First-principles data

Q: What does HSE give for a Ga dangling bond back-bonded to three N atoms near the Al2O3/Al0.25Ga0.75N(0001) interface (0.8 Å into the Al0.25Ga0.75N from interface 1, the Ga face, (0001), of Al0.25Ga0.75N against Al2O3) (remark: one site in one model; this method failed its lab check on Si and SiC)?
A: The vertical level above valence band of Al0.25Ga0.75N (charge +1 to 0) is 4.11 eV, the relaxation energy after the vertical transition (charge +1 to 0) is 1.11 eV, the vertical level above valence band of Al0.25Ga0.75N (charge 0 to +1) is 1.71 eV, the relaxation energy after the vertical transition (charge 0 to +1) is 1.29 eV and the mass-weighted displacement ΔQ between the charge states (+1/0) is 4.1 amu^½ Å.

Task: estimate the GGA-PBEsol result for Sc-substituted m-phase Hf0.5Zr0.5O2 (P21/c) with a Sc cation fraction of 18.8% and a compensating O-vacancy fraction of 4.69% (stress-free, one quasi-random Hf13Zr13Sc6O61 cell) (remark: not checked against measurements).
Answer: calculated band gap (counting any defect levels) 3.54 eV

Task: estimate the r2SCAN on r2SCAN+rVV10 geometries result for a surface Zr atom (bonded to 6 O and H, and to C of the adsorbate; 1.5 Å below the adsorbate-free surface's top heavy atom) beside intact adsorbed Hf(NEtMe)4 on bare m-ZrO2(-111) surface (coverage 0.75 per nm²) (remark: less sure, as electrons probably drifted into a level that the hole pulls down).
Answer: Bader charge of Zr (with the core hole, counting its charge) 2.63 e

Task: estimate the ωB97M-V//ωB97X-D3(BJ) result for the silyl-transfer reaction SiH3N(CH3)2 + Si2H6 → CH3N(CH3)SiH2SiH3 + SiH4 in the gas phase (remark: not checked against measurements).
Answer: reaction enthalpy at 298 K 3.3 kJ/mol, Gibbs energy of reaction at 100 °C and 1 bar 6.7 kJ/mol, Gibbs energy of reaction at 200 °C and 1 bar 8.2 kJ/mol, Gibbs energy of reaction at 300 °C and 1 bar 9.7 kJ/mol and Gibbs energy of reaction at 400 °C and 1 bar 11.3 kJ/mol

Task: estimate the r2SCAN on r2SCAN+rVV10 geometries result for one CO2 molecule in CH2-bridged OSG (SiCOH) with CH2 at 25% of the bridging sites (modeled as Si32C16O48H32) (remark: not checked against measurements; the glass is a bond-switching model; in some cells a lower path may be missing).
Answer: barrier to permeation (highest point of the easiest path through the glass, relative to the free gas, median over 5 cells) 0.68 eV and barrier to diffusion (highest point of the easiest path through the glass, relative to the lowest site, median over 5 cells) 0.84 eV

Q: What does optB88-vdW//r2SCAN+rVV10 give for the reaction Hf(NMe2)4 → HfC8H24N4(H)* (in which the surface's O-H bond parts, with what it took from the surface in brackets; Hf(NMe2)4 = tetrakis(dimethylamido)hafnium) at a full inhibitor layer of trimethoxy(propyl)silane (bound by Si(nPr)(OMe)3 + H* → SiC5H13O2* + CH4O; 2.5 per nm²) on amorphous HfO2 surface with an OH density of 6.7 nm⁻² (1.19 nm² cell) (remark: not checked against measurements; one patch of a glass that a learned potential made)?
A: The reaction energy (from the separated reactants to the adsorbed products) is -0.28 eV.

Q: What does DFT-LDA give for Ce-doped antipolar orthorhombic Pbca Hf0.25Zr0.75O2 with 3.12% of the cation sites occupied by Ce (stress-free, one quasi-random Zr24Hf7CeO64 cell) (remark: not checked against measurements)?
A: The energy relative to the polar Pca21 phase is -13.2 meV per formula unit.

Task: estimate the transition-state theory on HSE06-D3(BJ)//r2SCAN+rVV10 with a CCSD(T) cluster correction result for the reaction Si3H8(g) → Si2H5* + SiH3* (dissociative adsorption) at the two atoms of one dimer (bare Si and bare Si) on otherwise hydrogen-terminated Si(001) 2x1 surface (2.36 nm² cell) (remark: r2SCAN+rVV10 missed its lab check on barriers; a lower path may exist).
Answer: log10 of the rate constant of crossing the barrier in s⁻¹ (from the adsorbed state, 800 °C) 9.6 and log10 of the rate constant of crossing the barrier in s⁻¹ (from the adsorbed state, 1000 °C) 10.1

Q: What does LAK give for Li4RhH5 [I4/mmm] (r2SCAN structure)?
A: The mean Fermi velocity is 6.73 ×10⁵ m/s.

Q: What does transition-state theory on rev-vdW-DF2//r2SCAN+rVV10 (no better than guessing on published processes) give for the initial uptake of tetrakis(tert-butoxo)hafnium after the inhibitor butylphosphonic acid (100 Pa; a layer with a one-molecule gap in each cell wherever it stays) on bare Ru(0001) versus amorphous HfO2 with 6.7 OH per nm² (precursor at 10 Pa) (remark: this method missed its lab check on sticking probabilities; first steps on ideal surfaces, not a film's selectivity; one patch of a glass that a learned potential made; this approach missed its lab check on selectivity; uptake on HfO2 is rough; uptake on Ru(0001) may be too low)?
A: The log10 of the uptake rate on Ru(0001) over that on HfO2 (150 °C) is -42.6 and the log10 of the uptake rate on Ru(0001) over that on HfO2 (250 °C) is -34.6.

Task: estimate the PBE0-D3(BJ)//ωB97X-D3(BJ) result for the process e⁻ + Nb(SH)4 → Nb(SH)3 + SH⁻ (dissociative attachment, gas phase) (remark: not checked against measurements).
Answer: thermochemical threshold energy at 0 K 1.29 eV

Task: estimate the GGA-PBEsol result for Lu2Ni2In [Cmmm] (r2SCAN structure, axes c < a < b).
Answer: mean Fermi velocity 5.75 ×10⁵ m/s

Q: What does r2SCAN+rVV10 give for SiH(NMe2)3 adsorbed on bare RuAl(110) (coverage 1.00 per nm², reacted: split into SiC6H18N3 (on Ru) and H (on Ru), 1 Si-H bond opened) (remark: this method missed its lab check; other products may be lower)?
A: The reactive adsorption energy from the gas (negative if exothermic) is -3.19 eV.

Task: estimate the scalar-relativistic LDA result for a single gas-phase pair of neutral Mn and Cs atoms (lowest electronic state found, head-on collision, by centre-of-mass energy) (remark: not checked against measurements).
Answer: distance of closest approach (at 1000 eV) 0.619 Å and distance of closest approach (at 3000 eV) 0.4441 Å

Task: estimate the GGA-PBEsol result for Al self-diffusion along the Σ3 (111)[1-10] symmetric tilt grain boundary in fcc Al (remark: the same calculation in r2SCAN missed its lab check).
Answer: activation energy including any defect formation (along [1-10]) 1.29 eV, activation energy including any defect formation (along [11-2]) 1.29 eV and activation energy in the easiest direction minus the bulk's -0.10 eV

Task: estimate the HSE06 on r2SCAN geometries result for an O atom (bonded to 3 Ga at 1.86 to 1.89 Å) in amorphous multicomponent oxide with In, Ga and Zn cations in a mole ratio of 2:2:1 (defect-free, quenched sample 4) (remark: such values missed their lab check; a learned potential made the glass).
Answer: quadrupole coupling C_Q of ¹⁷O 4.35 MHz

Task: estimate the ωB97X-D3(BJ) result for the reactant complex of the gas-phase reaction CH3C(O)OH + SiH(OSiH3)3 → H2 + Si(OSiH3)3(OC(O)(CH3)) (singlet; second reactant: a molecular model of a hydride; surface modeled: silica).
Answer: Si-O distance (bond that the reaction forms) 3.00 Å and Si-O Mayer bond order (bond that the reaction forms) 0.06

Task: estimate the r2SCAN-D4//ωB97X-D3(BJ) result for gas-phase AsHF2 fragmenting into AsHF and atomic fluorine (remark: not checked against measurements).
Answer: bond dissociation energy at 0 K 4.59 eV

Q: What does rev-vdW-DF2 give for Mo(NH2)(PF3)* dissociation to Mo(NH)(PF3)* and H* on the Mo/N termination of β-Mo2N(001)?
A: The N-H distance in the transition state (breaking bond) is 1.32 Å, the magnitude of the transition state's imaginary frequency (rigid slab) is 1181 cm-1, the net Bader charge on the adsorbate in the transition state is -0.96 e and the zero-point correction to the forward barrier is -0.21 eV.

Q: What does detailed balance with unit sticking on RPBE//rev-vdW-DF2 give for CH2CCHCCH/RhAl(110) with mixed Al/Rh termination (remark: the same calculation in rev-vdW-DF2 missed its lab check on binding energies)?
A: The log10 of the desorption rate constant in s⁻¹ (200 °C) is 0.6, the log10 of the desorption rate constant in s⁻¹ (300 °C) is 3.9 and the log10 of the desorption rate constant in s⁻¹ (400 °C) is 6.3.

Task: estimate the HISS result for the Cl-decorated •Si≡Si_3 center in the near-interface region of an Al2O3/Si(001) stack (0.9 Å into the Si from interface 1, the upper (001) face of Si against Al2O3) (remark: one site in one model; one charge is only metastable; a lower structure may be missing; the passivant also bonds to other atoms; the passivant doesn't stay bonded at the defect; the defect moves or rebonds away from this site; the same calculation in HSE06 missed its lab check).
Answer: transition level above valence band of Si (0/-2) 1.72 eV

Q: What does rev-vdW-DF2 give for the W_Ni defect 0.7 Å beneath the Si-terminated (111) surface of NiSi2 (remark: this method missed its lab check on pure metals)?
A: The substitution energy (W taken from solid W, Ni returned to ferromagnetic solid Ni) is 2.07 eV and the segregation energy (from the like site 3.8 Å deep, negative if this site is favored) is -0.29 eV.

Task: estimate the r2SCAN+rVV10//rev-vdW-DF2 result for atomic O adsorbed on Rh(211) precovered with 7.5 O per nm² (1.07 nm² cell) (remark: the same calculation in rev-vdW-DF2 missed its lab check on clean surfaces; the slab's lower magnetic state isn't used).
Answer: formation energy (against H2O(g) and H2(g)) 1.13 eV and change in adsorption energy from the clean surface (positive if weaker) 1.02 eV

Q: What does DLPNO-CCSD(T)/CBS//B3LYP-D4 plus ωB97M-V/SMD solvation give for the aq. reaction producing Si(OH)2(CH3)(ONH2) + SiH3(OH) from Si(OH)2(CH3)(OSiH3) + NH2OH (undissociated molecules at 1 mol/L in pure water, no explicit solvent) (remark: checked against only a few measurements)?
A: The Gibbs energy of reaction at 25 °C is 19.3 kJ/mol.